Computed values

formula  symmetry  case  theory  remark  result
2H-aluminum nitride  -  nitrogen interstitial, charge -1, atom: Al with 5 N at 1.86 to 2.00 Å, 2.0 Å from the defect  HSE06 ΔSCF on r²SCAN geometries  such values missed their lab check, which had only other elements  change in aluminum 2p binding energy from its perfect-crystal value -0.65 eV
Al2O3-on-Al0.25Ga0.75N heterostructure with (0001) substrate orientation  -  Al atom (bonded to 3 O at 1.75 to 1.85 Å and 1 N at 1.88 Å; 3.6 Å from the defect's centre; 0.8 Å into the amorphous Al2O3 from the interface at the N face (000-1) of Al0.25Ga0.75N) at an O vacancy (charge 0; 2.9 Å into the amorphous Al2O3 from the interface at the N face (000-1) of Al0.25Ga0.75N) in a stack  HSE06 ΔSCF  atoms' shifts narrowly missed their lab check; one small model of the interface; the glass has partly ordered; the frozen core made Al's shifts 12% off in test molecules; includes this model's interface dipole  Al 2p binding energy minus its average over interior sites of the Al0.25Ga0.75N without the defect 1.04 eV
α-alumina  R-3c, #167  chlorine at the oxygen position next to carbon at the oxygen position, charge +1, atom: Al with 3 O at 1.74 to 1.80 Å, 1 C at 2.03 Å and 1 Cl at 2.16 Å, 2.0 Å from the defect  HSE06 ΔSCF on r²SCAN geometries  such values missed their lab check, which had only other elements  change in aluminum 2p binding energy from its perfect-crystal value 0.04 eV
diamond cubic Si  Fd-3m  Al on Si's site next to interstitial H, charge 0, atom: Al with 1 H at 1.70 Å and 4 Si at 2.38 to 3.07 Å, part of the defect  PBEsol ΔSCF on r²SCAN geometries  such values missed their lab check, which had only other elements; one k-point can split like atoms by about 0.3 eV  Al 2p core-level binding energy shift relative to substitutional Al on the Si site in charge state -1 1.03 eV
amorphous Al2O3 on amorphous InGa3Zn2O8  -  Al atom (bonded to 5 O at 1.79 to 1.98 Å; 5.5 Å into the amorphous Al2O3 from the interface) in a stack  PBEsol ΔSCF on HSE06 geometries  atoms' shifts narrowly missed their lab check; one small model of the interface; the frozen core made Al's shifts 12% off in test molecules  Al 2p chemical shift from the average binding energy in the bulk-like region of the amorphous Al2O3 -0.02 eV; ΔEB(Al 2p, initial state) relative to the amorphous Al2O3 interior mean -0.02 eV; ΔBE(Al 2p) from final-state screening (vs. a-Al2O3 interior average) 0.00 eV
overlayer of Al2O3 on (001)-oriented GaSb terminated by gallium atoms  -  Al atom (bonded to 6 O at 1.86 to 2.06 Å; 5.2 Å into the amorphous Al2O3 from the interface) in a stack  r²SCAN ΔSCF on HSE06 geometries  atoms' shifts narrowly missed their lab check; one small model of the interface; the frozen core made Al's shifts 12% off in test molecules  Al 2p chemical shift from the average binding energy in the bulk-like region of the amorphous Al2O3 -0.37 eV
amorphous Al2O3 on an amorphous SiO2 substrate  -  Al atom (bonded to 4 O at 1.74 to 1.77 Å; 5.4 Å into the amorphous Al2O3 from the interface) in a stack  PBEsol ΔSCF on HSE06 geometries  atoms' shifts narrowly missed their lab check; one small model of the interface; the frozen core made Al's shifts 12% off in test molecules  Al 2p chemical shift from the average binding energy in the bulk-like region of the amorphous Al2O3 -0.59 eV; ΔEB(Al 2p, initial state) relative to the amorphous Al2O3 interior mean -0.60 eV; ΔBE(Al 2p) from final-state screening (vs. a-Al2O3 interior average) 0.01 eV
HZO (HfZrO4)  Pc, #7  missing oxygen atom next to aluminum at the zirconium position, polar orthorhombic phase, Hf and Zr in alternate (001) planes, charge -1, on the O site with 2 Hf at 2.12 to 2.24 Å and 2 Zr at 2.15 to 2.26 Å, atom: Al with 6 O at 1.90 to 2.13 Å, part of the defect  PBEsol ΔSCF on r²SCAN geometries  such values missed their lab check, which had only other elements  Al 2p core-level binding energy shift relative to substitutional Al on the Hf site in charge state -1 -0.23 eV
TiN(001)–amorphous Al2O3–TiN(001) junction  -  Al atom (bonded to 6 O at 1.84 to 2.18 Å; 4.1 Å into the amorphous Al2O3 from the electrode's outer plane) in a stack  LAK ΔSCF on r²SCAN geometries  atoms' shifts narrowly missed their lab check; one small model of the interface; the stack has a lower, rebuilt form; the shift's zero is unsure by a few tenths of an eV; the frozen core made Al's shifts 12% off in test molecules  Al 2p core-level shift with respect to the mean binding energy in a-Al2O3 3–5.5 Å from the metal 0.49 eV
Al2O3 on Ga-terminated GaAs(001)  -  Al atom (bonded to 4 O at 1.75 to 1.81 Å; 1.0 Å into the amorphous Al2O3 from the interface) in a stack  HSE06 ΔSCF  atoms' shifts narrowly missed their lab check; one small model of the interface; the frozen core made Al's shifts 12% off in test molecules  Al 2p chemical shift from the average binding energy in the bulk-like region of the amorphous Al2O3 -0.48 eV
Al2O3 (amorphous) between the (111) faces of two platinum electrodes  -  Al atom (bonded to 3 O at 1.80 to 1.86 Å and 2 Pt at 2.45 to 2.83 Å; 2.2 Å into the amorphous Al2O3 from the electrode's outer plane) in a stack  LAK ΔSCF on r²SCAN geometries  atoms' shifts narrowly missed their lab check; one small model of the interface; the shift's zero is unsure by a few tenths of an eV; the frozen core made Al's shifts 12% off in test molecules  Al 2p core-level shift with respect to the mean binding energy in a-Al2O3 3–5.5 Å from the metal -0.39 eV
Ti3AlC(001)–amorphous HfO2–Ti3AlC(001) junction  -  Al atom (bonded to 2 O at 1.82 to 1.84 Å and 4 Ti at 2.77 to 2.87 Å; in the electrode's outer plane) in a stack  PBEsol ΔSCF on r²SCAN geometries  atoms' shifts narrowly missed their lab check; one small model of the interface; the stack's own moments are left out; the frozen core made Al's shifts 12% off in test molecules  Al 2p core-level shift relative to the mean binding energy inside the electrode 0.61 eV; aluminum 2p binding energy shift excluding final-state screening, measured from the average line inside the electrode 0.33 eV; final-state contribution to the Al 2p core-level shift relative to the mean line inside the electrode 0.28 eV
amorphous Al2O3 film on a monolayer of WSe2  -  Al atom (bonded to 4 O at 1.74 to 1.82 Å; 2.2 Å into the amorphous Al2O3 from the interface) in a stack  r²SCAN ΔSCF on HSE06+D3(BJ) geometries  atoms' shifts narrowly missed their lab check; one small model of the interface; the frozen core made Al's shifts 12% off in test molecules  Al 2p chemical shift from the average binding energy in the bulk-like region of the amorphous Al2O3 -0.12 eV
amorphous ZrO2 on an amorphous Al2O3 substrate  -  Al atom (bonded to 5 O at 1.78 to 1.97 Å; 1.7 Å from the defect's centre; 3.0 Å into the amorphous Al2O3 from the interface) at an O vacancy (charge +2; 3.1 Å into the amorphous Al2O3 from the interface) in a stack  PBEsol ΔSCF on HSE06 geometries  atoms' shifts narrowly missed their lab check; one small model of the interface; includes a wider rearrangement of the stack; atoms move off their sites; the defect has rebonded away from its first site; the frozen core made Al's shifts 12% off in test molecules  ΔEB(Al 2p) relative to the same atom in the defect-free system 1.04 eV; Al 2p core-level shift in the initial-state approximation, with respect to the same atom in the absence of the defect 1.08 eV; core-hole screening contribution to the Al 2p shift with respect to the same atom in the absence of the defect -0.04 eV
bixbyite indium oxide  Ia-3, #206  silicon at the indium position next to aluminum at the indium position, charge +1, on the In site with 6 O at 2.18 Å and the In site with 6 O at 2.13 to 2.23 Å, atom: Al with 5 O at 1.84 to 1.96 Å, part of the defect  r²SCAN ΔSCF  such values missed their lab check, which had only other elements  Al 2p core-level binding energy shift relative to substitutional Al on the In site in charge state 0 0.13 eV; Al 2p initial-state CLS vs. Al_In (q = 0) 0.10 eV; final-state component of the Al 2p CLS (vs. Al_In with q = 0) 0.03 eV
a-Al2O3 on bixbyite-type In2O3(001)  -  Al atom (bonded to 4 O at 1.73 to 1.83 Å; 1.0 Å into the amorphous Al2O3 from the interface) in a stack  PBEsol ΔSCF on HSE06 geometries  atoms' shifts narrowly missed their lab check; one small model of the interface; the frozen core made Al's shifts 12% off in test molecules  Al 2p chemical shift from the average binding energy in the bulk-like region of the amorphous Al2O3 -0.24 eV; ΔEB(Al 2p, initial state) relative to the amorphous Al2O3 interior mean -0.11 eV; ΔBE(Al 2p) from final-state screening (vs. a-Al2O3 interior average) -0.13 eV
amorphous HfO2 on an amorphous Al2O3 substrate  -  Al atom (bonded to 3 O at 1.83 to 1.87 Å and 1 Hf at 3.09 Å; 1.5 Å from the defect's centre; 1.1 Å into the amorphous Al2O3 from the interface) at an O vacancy (charge -2; 0.5 Å into the amorphous Al2O3 from the interface) in a stack  HSE06 ΔSCF  atoms' shifts narrowly missed their lab check; one small model of the interface; the frozen core made Al's shifts 12% off in test molecules  ΔEB(Al 2p) relative to the same atom in the defect-free system -1.43 eV
IGZO (InGaZnO4)  P2/m, #10  aluminum at the zinc position, Ga and Zn ordered in rows, charge +1, atom: Al with 5 O at 1.79 to 2.24 Å, part of the defect  r²SCAN ΔSCF  such values missed their lab check, which had only other elements  Al 2p core-level binding energy shift relative to substitutional Al on the Ga site in charge state 0 0.59 eV; Al 2p initial-state CLS vs. Al_Ga (q = 0) 0.56 eV; final-state component of the Al 2p CLS (vs. Al_Ga with q = 0) 0.03 eV
layer of (100)-oriented o-Hf0.5Zr0.5O2 with an amorphous Al2O3 underlayer  -  Al atom (bonded to 1 H at 1.69 Å and 4 O at 1.84 to 1.92 Å; bonded to the added H; 3.6 Å into the amorphous Al2O3 from the interface) at interstitial H (charge -1; 2.3 Å into the amorphous Al2O3 from the interface) in a stack  PBEsol ΔSCF on HSE06 geometries  atoms' shifts narrowly missed their lab check; one small model of the interface; the alloy is an ordered stand-in; includes a wider rearrangement of the stack; atoms move off their sites; the frozen core made Al's shifts 12% off in test molecules  Al 2p chemical shift from the average binding energy in the bulk-like region of the amorphous Al2O3 in the absence of the defect -0.52 eV; initial-state (IS) core-level shift ΔEIS of Al 2p, with the mean binding energy inside the defect-free amorphous Al2O3 taken as zero -0.27 eV; core-hole screening part of the aluminum 2p XPS peak shift from the mean position inside the defect-free amorphous Al2O3 layer -0.25 eV
amorphous Al2O3 on an amorphous In3GaZn2O8 substrate  -  Al atom (bonded to 5 O at 1.77 to 1.96 Å; 5.3 Å into the amorphous Al2O3 from the interface) in a stack  r²SCAN ΔSCF on HSE06 geometries  atoms' shifts narrowly missed their lab check; one small model of the interface; the frozen core made Al's shifts 12% off in test molecules  Al 2p chemical shift from the average binding energy in the bulk-like region of the amorphous Al2O3 -0.33 eV
β-Ga2O3  C2/m  Al on Ga's site next to interstitial O, charge -2, on the Ga site with 6 O at 1.94 to 2.08 Å, atom: Al with 6 O at 1.76 to 1.98 Å, part of the defect  PBEsol ΔSCF on r²SCAN geometries  such values missed their lab check, which had only other elements  Al 2p core-level binding energy shift relative to substitutional Al on the Ga site in charge state 0 -1.05 eV
zinc-blende aluminum arsenide  -  aluminum-on-arsenic antisite defect, charge -2, atom: Al with 4 Al at 2.44 to 2.45 Å, part of the defect  HSE06 ΔSCF on r²SCAN geometries  such values missed their lab check, which had only other elements  change in aluminum 2p binding energy from its perfect-crystal value -4.15 eV
amorphous Al2O3 on an amorphous InGaZn4O7 substrate  -  Al atom (bonded to 4 O at 1.75 to 1.83 Å; 1.5 Å into the amorphous Al2O3 from the interface) in a stack  PBEsol ΔSCF on HSE06 geometries  atoms' shifts narrowly missed their lab check; one small model of the interface; the frozen core made Al's shifts 12% off in test molecules  Al 2p chemical shift from the average binding energy in the bulk-like region of the amorphous Al2O3 0.15 eV; ΔEB(Al 2p, initial state) relative to the amorphous Al2O3 interior mean 0.30 eV; ΔBE(Al 2p) from final-state screening (vs. a-Al2O3 interior average) -0.15 eV
tetragonal germanium dioxide  -  missing oxygen atom next to aluminum at the germanium position, charge +1, atom: Al with 5 O at 1.76 to 1.88 Å, part of the defect  HSE06 ΔSCF on r²SCAN geometries  such values missed their lab check, which had only other elements  Al 2p core-level binding energy shift relative to substitutional Al on the Ge site in charge state -1 1.06 eV
wurtzite ZnO  P63mc  Al on Zn's site next to Sn on Zn's site, charge +1, atom: Al with 4 O at 1.76 to 1.80 Å, part of the defect  HSE06 ΔSCF on r²SCAN geometries  such values missed their lab check, which had only other elements  Al 2p core-level binding energy shift relative to substitutional Al on the Zn site in charge state +1 -0.28 eV
amorphous Al2O3 film with Mo(110) top and bottom electrodes and 6.2 × 10¹⁴ cm⁻² of extra oxygen  -  Al atom (bonded to 4 O at 1.77 to 1.82 Å; 2.1 Å from the defect's centre; 2.5 Å into the amorphous Al2O3 from the electrode's outer plane) at an O vacancy (3.9 Å into the amorphous Al2O3 from the electrode's outer plane) in a stack  LAK ΔSCF on r²SCAN geometries  atoms' shifts narrowly missed their lab check; one small model of the interface; the stack has a lower, rebuilt form; includes a wider rearrangement of the stack; the frozen core made Al's shifts 12% off in test molecules  ΔEB(Al 2p) relative to the same atom in the defect-free system 0.25 eV
Al2O3 on (0001)-oriented SiC (4H polytype)  -  Al atom (bonded to 4 O at 1.77 to 1.89 Å; 3.1 Å into the amorphous Al2O3 from the interface at the Si face (0001) of 4H-SiC) in a stack  HSE06 ΔSCF  atoms' shifts narrowly missed their lab check; one small model of the interface; the frozen core made Al's shifts 12% off in test molecules  Al 2p chemical shift from the average binding energy in the bulk-like region of the amorphous Al2O3 -0.43 eV
baddeleyite-type hafnium oxide  -  silicon at the hafnium position next to aluminum at the hafnium position, charge -1, atom: Al with 6 O at 1.85 to 2.01 Å, part of the defect  r²SCAN ΔSCF  such values missed their lab check, which had only other elements  Al 2p core-level binding energy shift relative to substitutional Al on the Hf site in charge state -1 -0.19 eV; Al 2p initial-state CLS vs. Al_Hf (q = -1) -0.23 eV; final-state component of the Al 2p CLS (vs. Al_Hf with q = -1) 0.04 eV
amorphous Al2O3 on the (-201) surface of β-Ga2O3  -  Al atom (bonded to 5 O at 1.80 to 1.96 Å; 5.1 Å into the amorphous Al2O3 from the interface) in a stack  r²SCAN ΔSCF on HSE06 geometries  atoms' shifts narrowly missed their lab check; one small model of the interface; the glass has partly ordered; the frozen core made Al's shifts 12% off in test molecules  Al 2p chemical shift from the average binding energy in the bulk-like region of the amorphous Al2O3 0.15 eV
Al2O3/SiO2 bilayer on (001) silicon  -  Al atom (bonded to 4 O at 1.74 to 1.80 Å; 4.5 Å into the amorphous Al2O3 from the SiO2/Al2O3 interface nearest the channel's lower face) in a stack  r²SCAN ΔSCF on HSE06 geometries  atoms' shifts narrowly missed their lab check; one small model of the interface; the frozen core made Al's shifts 12% off in test molecules  Al 2p chemical shift from the average binding energy in the bulk-like region of the amorphous Al2O3 -0.43 eV
Al2O3-covered, cation-terminated In0.5Ga0.5As(001)  -  Al atom (bonded to 4 O at 1.71 to 1.77 Å; 6.1 Å into the amorphous Al2O3 from the interface) in a stack  HSE06 ΔSCF  atoms' shifts narrowly missed their lab check; one small model of the interface; the alloy is an ordered stand-in; the frozen core made Al's shifts 12% off in test molecules  Al 2p chemical shift from the average binding energy in the bulk-like region of the amorphous Al2O3 -0.52 eV